Q: What does HSE06 give for ordered Cd0.2Hg0.6Zn0.2S in Cm?
A: The calculated largest E_g near the Fermi energy is 0.951 eV and the calculated E_gap (HOMO-LUMO) is 0.951 eV.

Task: estimate the r2SCAN+rVV10 result for a (001)-oriented surface of Ti2Au in I4/mmm (11.1-Å-thick slab) (remark: doubtful: it includes the strain energy of another functional's geometry).
Answer: surface energy γ 3.16 J m-2

Q: What does HSE06 give for a vanadium substitutional on molybdenum (next to 4 S and 2 Te) in a sheet of ordered MoS1.5Te0.5 (1-in-12 replacement) (remark: doubtful)?
A: The electron affinity is 5.82 eV.

Task: estimate the PBEsol result for a neutral missing niobium atom (site 1 of 2) in Nb4AlC2As in P-6m2 (pure-element reservoirs, 32-atom supercell).
Answer: defect formation energy 3.53 eV

Q: What does r2SCAN give for Pt2AuCu3Pd2 in Fmmm?
A: The near-Fermi-level density of states (DOS, window half-width ≈ 0.4 eV) is 0.770 states/eV per atom.

Q: What does r2SCAN+D4 give for a two-dimensional (2D) nanosheet of CaFAt in P4/nmm (1L)?
A: The electron affinity is 2.04 eV.

Task: estimate the PBEsol result for NdAlH6 in R-3m.
Answer: V/N 8.6 A^3/atom

Q: What does HSEsol give for a (11-20)-oriented surface of YLuO3 in R3c (11.4-Å-thick slab)?
A: The ionisation energy is 6.57 eV.

Task: estimate the r2SCAN result for YScAgZn in F-43m.
Answer: near-Fermi-level density of states (DOS, window half-width ≈ 0.2 eV) 0.729 states/eV per atom and ⟨v_F⟩ 4.282 10⁵ m/s

Task: estimate the r2SCAN result for neutral tin on the palladium site (site 1 of 3) in Sr2Pd4Sn3As in P-4m2 (pure-element reservoirs, 30-atom supercell).
Answer: defect formation energy 1.03 eV

Q: What does PBEsol give for CsFe2SbP in Cmcm?
A: The crystal density is 5.902 g cm⁻³, the average distance from each atom to its closest neighbor is 2.533 Å, the a-axis lattice constant is 5.440 Å, the lattice parameter b is 15.55 Å, the lattice parameter c is 5.287 Å and the mean separation ⟨d⟩ between phosphorus and its 4 closest neighbors is 2.192 Å.

Task: estimate the r2SCAN result for Y4ScAs5 in I4/m.
Answer: near-Fermi-level density of states (DOS, window half-width ≈ 0.4 eV) 0.090 states/eV per atom

Q: What does r2SCAN give for Sr4CuPd3 in Pm?
A: The near-Fermi-level density of states (DOS, window half-width ≈ 0.4 eV) is 0.558 states/eV per atom.

Task: estimate the N12 result for Br substituting for Se in a sheet of ScSbSeTe2 (1 in 4).
Answer: ΔE_sub 0.55 eV

Task: estimate the LDA result for a (010)-oriented surface of TiSiGe in Fdd2 (8.6-Å-thick slab).
Answer: near-Fermi-level density of states (DOS, window half-width ≈ 0.2 eV) 0.761 states/eV per atom

Task: estimate the MGGAC result for a (100)-oriented surface of TaAsTe in Immm (7.1-Å-thick slab).
Answer: near-Fermi-level density of states (DOS, window half-width ≈ 0.2 eV) 0.604 states/eV per atom

Task: estimate the PBEsol result for Sc4Pt3Ga in R-3m.
Answer: V/N 17.6 A^3/atom

Q: What does PET-OMat-S+D3(BJ) (machine-learned potential) give for ordered Mg0.6Cd0.2Hg0.2Se0.2Te0.8 in P1?
A: The compression modulus is 41 GPa.

Q: What does TM give for a neutral missing molybdenum atom in Sc3MoN4 in P2/c (pure-element reservoirs, 32-atom supercell) (remark: doubtful: it includes the strain energy of another functional's geometry)?
A: The defect formation energy is 3.38 eV.

Task: estimate the LDA+U result for a vanadium substitutional on titanium in tetragonal lead titanate in P4mm (dopant: V, 25%).
Answer: net μ_spin per cell 1 μ_B and maximum local spin moment 0.991 μ_B

Q: What does PET-MAD-S 1.6 (machine-learned potential) give for neutral interstitial strontium in Sr5Pd2Ag in Fmmm (pure-element reservoirs, 32-atom supercell)?
A: The defect formation energy is 2.50 eV.

Task: estimate the r2SCAN result for NbV5Ni2 in P-4m2.
Answer: transverse acoustic velocity v_T in polycrystalline form 3.627 km s⁻¹ and Debye characteristic temperature from elastic data 511.3 K

Q: What does BEEF-vdW give for a thin film exposing the (110) face of LaAgCu (~8 Å thick, indexed on the ordered crystal's axes, outermost La replaced by Lu)?
A: The E_vac − E_F is 3.18 eV.

Q: What does HSE06 give for a (11-20)-oriented surface of YZrN2 in R-3m (13.2-Å-thick slab)?
A: The near-Fermi-level density of states (DOS, window half-width ≈ 0.2 eV) is 0.288 states/eV per atom.

Task: estimate the r2SCAN+D3(BJ) result for a (11-20)-oriented surface of TiAgIn in P63/mmc (9.3-Å-thick slab).
Answer: near-Fermi-level density of states (DOS, window half-width ≈ 0.2 eV) 0.929 states/eV per atom

Task: estimate the r2SCAN result for CaMg3Ge8O20 in Pm.
Answer: ΔE_f -2.17 eV per atom

Task: estimate the r2SCAN result for a sulfur substitutional on boron in Zr2B in R-3m (1-in-8 replacement).
Answer: ΔE_sub 2.13 eV

Q: What does r2SCAN+D3(BJ) give for a (10-10)-oriented surface of Zr2Ga in P63/mmc (8.3-Å-thick slab)?
A: The E_vac − E_F is 3.75 eV.

Task: estimate the GAM result for the (110) surface of Y5Ir4Ni in P4/mmm (9.4 Å film).
Answer: E_vac − E_F 3.42 eV

Q: What does r2SCAN give for a gallium substitutional on carbon in K2PtC6N6 in P-31m (1-in-18 replacement)?
A: The calculated largest E_g near the Fermi energy is 1.777 eV and the calculated E_gap (HOMO-LUMO) is 1.513 eV.

Task: estimate the DD-RSH-CAM result for a sulfur substitutional on oxygen in aluminum vanadate in F-43m (1-in-16 replacement).
Answer: calculated largest E_g near the Fermi energy 6.303 eV and calculated E_gap (HOMO-LUMO) 6.303 eV

Q: What does PBEsol give for a (010)-oriented surface of bismuth niobate in C2/c (11.2-Å-thick slab)?
A: The electron affinity is 4.67 eV.